When the (11-20) face of Al₂NP [R3m] (slab thickness = 6.9 Å) is calculated with hybrid DFT (HSE06), the electron affinity is 3.53 eV.
We ran DFT (r2SCAN) on the (10-10) face of In₃AlGa₂P₃As₃ [P31m] (slab thickness = 12.3 Å) and found that its electron affinity is 3.81 eV.
We ran DFT-PBE on the (001) face of ZrGeO₄ [I4₁/a] (slab thickness = 10.5 Å) and found that its electron affinity is 3.56 eV.
We ran revPBE on an atomically thin sheet of CdI2-type HfS₂ (4L) and found that its electron affinity is 5.09 eV.
We ran PBE+D3(BJ) on an atomically thin sheet of ZrSnS₄ [C2/m] (1 layer thick) and found that its electron affinity is 6.24 eV.
When an atomically thin sheet of As₂Se₃ [C2/m] (2L) is calculated with HSE06@PBE, the electron affinity is 4.19 eV.
We ran r²SCAN+rVV10 on a (110)-cut slab of InAs (roughly 9 angstroms thick) and found that its electron affinity is 4.00 eV.
We ran HSEsol on the (11-20) face of ordered Cd₀.₅Zn₀.₅Se₀.₅Te₀.₅ [P3m1] (slab thickness = 8.5 Å) and found that its electron affinity is 3.64 eV.
We ran DFT-PBEsol on the (0001) face of Na3As-type Na₃P (slab thickness = 17.5 Å) and found that its electron affinity is 2.19 eV.
When the (100) surface of BiCuSeO [P4/nmm] (7.9 Å film) is calculated with DFT-PBE, the electron affinity is 3.77 eV.
We ran DFT-PBE on an atomically thin sheet of ordered MoSSe₀.₅Te₀.₅ (remark: doubtful) and found that its electron affinity is 3.49 eV.
When the (100) face of ordered Sn₀.₅Si₀.₅O₂ [Pmn2₁] (slab thickness = 9.0 Å) is calculated with DFT-PBE, the electron affinity is 5.99 eV.